DFT results

With DFT (PBEsol), we obtain for perovskite SrTiO3 with 7 Ti replaced by Hf in a supercell of 8 formula units (single SQS, zero stress, space group P-1, pseudocubic axes a ≤ b ≤ c) (remark: the same calculation in r2SCAN+rVV10 missed its lab check; omits the quantum motion that keeps real SrTiO3 non-polar) a soft-mode frequency along a of 163 cm-1, a soft-mode frequency along b of 83 cm-1, a soft-mode frequency along c of 87 cm-1, a soft-mode share of the ionic permittivity along a of 0.12, a soft-mode share of the ionic permittivity along b of 0.20 and a soft-mode share of the ionic permittivity along c of 0.15.